compound & symmetry & case & method & remark & result & experimental value \\
\hline
Pb4SSe2Te & P4/mmm & - & r2SCAN meta-GGA & - & elastic constant C13 11.95 GPa; elastic constant C33 122.2 GPa; elastic constant C44 15.91 GPa; VRH Poisson's ratio 0.263; vL (polycrystal) 3.311 km/s; S-wave velocity of the polycrystalline material 1.877 km/s & - \\
Sn3PtSr & I4mm & - & DFT (PBEsol) & - & atomic volume 25.7 Å³/atom & - \\
Ni2Co2Ti3ZrGe4 & Pm & at a pressure of 3 GPa & SevenNet-l3i5 (machine-learned potential) & - & atomic volume 14.1 Å³/atom & - \\
Ti2Ru7 & Fmmm & - & r2SCAN meta-GGA & - & density of states N(E) averaged over approximately EF ± 0.2 eV 1.209 states/eV per atom & - \\
AlZn2Au4 & I4/mmm & +2.4% isotropic strain within the (001) plane & r2SCAN meta-GGA & - & a 6.152 Å; unit-cell parameter c 6.343 Å; crystal density 13.08 g/cm^3; average nearest-neighbor distance 2.692 Å; minimum first-shell coordination distance d_min of Zn 2.692 Å; longest center-to-vertex distance in the Zn coordination polyhedron 2.692 Å & - \\
PbAlFe14 & Cmmm & - & GAM & doubtful: it includes the strain energy of another functional's geometry & ΔEf 0.16 eV/atom & - \\
Al2Sr2O5 & P4/mmm & - & DFT-LDA & doubtful & orientationally averaged effective hole mass (harmonic average) 0.966 m_0 & - \\
LaBr3 & R-3 & - & HSE06+D3 & - & crystal density 3.759 g/cm^3; average nearest-neighbor distance 2.942 Å; a 7.668 Å; unit-cell parameter c 19.71 Å; mean La-site bond distance (CN = 6) 2.944 Å & LaBr3 (P63/m): density = 5.057 g/cm³ (298 K) \\